formula  symmetry  case  theory  remark  result
tau-B6Co21Zr2  -  -  r²SCAN  -  optical dielectric constant (real part, 633 nm) 2.4
rhombohedral Bi2CaHfO6  R3  -  r²SCAN  -  root-mean-square displacement of oxygen along the c axis at 298 K 0.098 Å; 298 K rms displacement ⟨u_⊥c²⟩^(1/2) of oxygen atoms 0.100 Å
monoclinic GeLi4O6Rh  C2  -  r²SCAN shifted to the HSE06 gap  -  absorption coefficient at 589 nm from direct transitions 29 per μm
monoclinic Cu3F8Na  C2/m  -  r²SCAN  -  magnetic moment per atom 0.00 Bohr magnetons per atom
Sb (0001)/Li2SiO3 (100) stack  -  -  r²SCAN+rVV10  -  interfacial distance 2.94 Å
monoclinic O11Ti4Y2  C2/c  electron carriers  HSE06 + spin-orbit coupling  The electrons are so heavy that they may hop rather than move in bands, which the calculation assumes  maximum PF/τ at 300 K 6.5 ×10¹⁰ W/(m K² s); maximum PF/τ at 600 K 7.5 ×10¹⁰ W/(m K² s); maximum PF/τ at 900 K 8.0 ×10¹⁰ W/(m K² s)
monoclinic C14H13NO  Pc  -  r²SCAN+rVV10 shifted to the HSE06 gap  -  V-number 7.0
Y3Pd2Si3  Cmcm  -  HSE06 + spin-orbit coupling  -  Seebeck tensor component Saa at 300 K without doping 6 uV/K
tetragonal Sr2Zn  I4/mmm  -  r²SCAN  -  magnetic moment per atom 0.00 Bohr magnetons per atom
La2Pt4AuGa3  P-4m2  -  r²SCAN  -  principal EFG component Vzz at the Au site -2.61 ×10²¹ V/m²; η of the EFG at Au 0.00
Y2CrMnSi2C  Cm  -  r²SCAN + spin-orbit coupling  -  MAE/V 0.13 MJ/m³; anisotropy energy E_ani 0.047 meV per magnetic atom
film of AlAs (110) on BiPO4 (10-10)  -  -  r²SCAN+rVV10 with HSE06 band edges  -  valence band discontinuity ΔEv (positive if higher in AlAs) 2.66 eV; conduction band discontinuity ΔEc (positive if higher in AlAs) -0.27 eV
triclinic C28H26N4O4  P-1  -  r²SCAN+rVV10 shifted to the HSE06 gap  -  V-number 11
Y3PdO  Cmcm  -  r²SCAN  -  interstitial electron count per f.u. 0.15
Fm-3m PbS(110) on Pbcn CaB2O4(001)  -  -  r²SCAN+rVV10 with HSE06 band edges  this method missed its lab check  conduction band discontinuity ΔEc (positive if higher in PbS) -3.42 eV
Fe4Ni  Fmmm  -  r²SCAN + spin-orbit coupling  -  MAE/V 0.74 MJ/m³; anisotropy energy E_ani 0.053 meV per magnetic atom; anisotropy field 0.80 T; magnetic hardness parameter 0.42; theoretical (BH)_max 967 kJ/m³